| crystal | space group | theory | remark | result |
|---|---|---|---|---|
| Ba₃(PSe₄)(PO₄) | P1̄ | r²SCAN | - | elastic constant C44 8.8 GPa; elastic constant C55 15.8 GPa; elastic constant C66 11.0 GPa; elastic constant C14 -0.5 GPa; elastic constant C15 3.5 GPa; elastic constant C16 -1.2 GPa |
| Rb₂KAs₂Cl₉ | P321 | r²SCAN+rVV10 | - | elastic constant C11 28.1 GPa; elastic constant C12 12.7 GPa; elastic constant C13 11.1 GPa; elastic constant C33 40.0 GPa; elastic constant C44 10.7 GPa; elastic constant C14 0.9 GPa |
| TbCuW₂O₈ | P1̄ | r²SCAN | - | elastic constant C11 180 GPa; elastic constant C12 108 GPa; elastic constant C13 103 GPa; elastic constant C22 202 GPa; elastic constant C23 76.1 GPa; elastic constant C33 166 GPa |
| BaZn₂Si₂O₇ | Cmcm | r²SCAN | - | elastic constant C44 29.0 GPa; elastic constant C55 53.9 GPa; elastic constant C66 27.9 GPa |
| Sr₂MnCrN₄ | Pmmn | r²SCAN | elastically unstable | elastic constant C11 210 GPa; elastic constant C12 45.5 GPa; elastic constant C13 53.1 GPa; elastic constant C22 195 GPa; elastic constant C23 79.8 GPa; elastic constant C33 188 GPa |
| rock salt lutetium monosulfide | Fm3̄m | r²SCAN | - | elastic constant C11 275 GPa; elastic constant C12 29.5 GPa; elastic constant C44 24.9 GPa |
| AgAuAl₂Te₄ | I4̄ | r²SCAN+rVV10 | - | elastic constant C16 -0.4 GPa |
| Sr₃MgSn₃ | C2/m | r²SCAN | - | elastic constant C44 29.3 GPa; elastic constant C55 28.1 GPa; elastic constant C66 25.9 GPa; elastic constant C15 -1.6 GPa; elastic constant C25 2.5 GPa; elastic constant C35 -1.5 GPa |
| C8H10MnN12 | P-1 | r²SCAN+rVV10 | - | elastic constant C24 -2.1 GPa; elastic constant C25 0.3 GPa; elastic constant C26 -3.8 GPa; elastic constant C34 9.7 GPa; elastic constant C35 -9.4 GPa; elastic constant C36 -5.7 GPa |
| Y4InN3 | P63/mmc | r²SCAN | - | elastic constant C11 235 GPa; elastic constant C12 69.0 GPa; elastic constant C13 56.9 GPa; elastic constant C33 224 GPa; elastic constant C44 72.2 GPa |
| NiMnS3 | R-3 | r²SCAN | - | elastic constant C15 4.9 GPa |
| Sc₆AsP₂Te₃ | C2/m | r²SCAN | - | elastic constant C44 63.7 GPa; elastic constant C55 63.6 GPa; elastic constant C66 55.9 GPa; elastic constant C15 -16.1 GPa; elastic constant C25 15.9 GPa; elastic constant C35 -0.1 GPa |
| BiInS₂ | P2₁/m | r²SCAN+rVV10 | - | elastic constant C11 65.5 GPa; elastic constant C12 26.2 GPa; elastic constant C13 32.8 GPa; elastic constant C22 79.7 GPa; elastic constant C23 22.1 GPa; elastic constant C33 43.4 GPa |
| La₃ZrAs₄ | Cmmm | r²SCAN+rVV10 | - | elastic constant C11 147 GPa; elastic constant C12 27.3 GPa; elastic constant C13 77.4 GPa; elastic constant C22 200 GPa; elastic constant C23 25.0 GPa; elastic constant C33 144 GPa |
| Ba₃SbP | Cmmm | r²SCAN+rVV10 | - | elastic constant C11 45.9 GPa; elastic constant C12 23.1 GPa; elastic constant C13 14.1 GPa; elastic constant C22 56.3 GPa; elastic constant C23 15.1 GPa; elastic constant C33 56.9 GPa |
| C₁₅H₇FO₂ | P1̄ | r²SCAN+rVV10 | - | elastic constant C11 17.5 GPa; elastic constant C12 8.1 GPa; elastic constant C13 8.6 GPa; elastic constant C22 26.9 GPa; elastic constant C23 8.6 GPa; elastic constant C33 34.7 GPa |